Computed values

a free-standing (112) film of 7 cation layers cut from tetragonal (P42/nmc) Hf0.5Zr0.5O2, indexed on a 3.6 × 3.6 × 5.2 Å cell, Hf and Zr in alternate planes, bare; r2SCAN+rVV10 (remark: this method missed its lab check; it may have no barrier to the lower form; only metastable); change from the bulk in the spacing between cation layers 1 and 2 (counted from the face with the higher vacuum level): -18.1 %; change from the bulk in the spacing between cation layers 2 and 3 (counted from the face with the higher vacuum level): 14.3 %; change from the bulk in the spacing between cation layers 3 and 4 (counted from the face with the higher vacuum level): 0.3 %; change from the bulk in the spacing between cation layers 4 and 5 (counted from the face with the higher vacuum level): -4.3 %; change from the bulk in the spacing between cation layers 5 and 6 (counted from the face with the higher vacuum level): 15.4 %; change from the bulk in the spacing between cation layers 6 and 7 (counted from the face with the higher vacuum level): -18.8 %
isolated slab with 5 metal-atom layers built from bulk P42/nmc ZrO2 in the (101) orientation, indices w.r.t. 3.6×3.6×5.2 Å cell, O swapped for 2 F on both sides, 4× per side per 45 Å²; r2SCAN+rVV10 (remark: not checked against measurements; it may have no barrier to the lower form; only metastable); change from the bulk in the spacing between cation layers 1 and 2 (counted from the surface, mean of both faces): 4.8 %; change from the bulk in the spacing between cation layers 2 and 3 (counted from the surface, mean of both faces): 0.9 %
6-cation-layer free-standing (001) slab of α-PbO2-structured TiO2 (Pbcn), 2×1 slab supercell, top and bottom each binding 3 H2O per 50 Å² cell, (hkl) in the 4.5 × 5.5 × 4.9 Å setting; r2SCAN+rVV10 (remark: not checked against measurements); change from the bulk in the spacing between cation layers 1 and 2 (counted from the surface, mean of both faces): -0.8 %; change from the bulk in the spacing between cation layers 2 and 3 (counted from the surface, mean of both faces): 1.1 %; change from the bulk in the spacing between cation layers 3 and 4 (counted from the surface, mean of both faces): -0.8 %
slab model of the antipolar orthorhombic Pbca HfO2 (210) surface (free-standing, 8 cation layers), H2O adsorbed on both surfaces at 3 per 73 Å² each, indexed to lattice parameters 10.0, 5.2 and 5.0 Å; r2SCAN+rVV10 (remark: not checked against measurements); change from the bulk in the spacing between cation layers 1 and 2 (counted from the surface, mean of both faces): -2.9 %; change from the bulk in the spacing between cation layers 2 and 3 (counted from the surface, mean of both faces): 1.2 %; change from the bulk in the spacing between cation layers 3 and 4 (counted from the surface, mean of both faces): -0.7 %; change from the bulk in the spacing between cation layers 4 and 5 (counted from the surface, mean of both faces): 0.5 %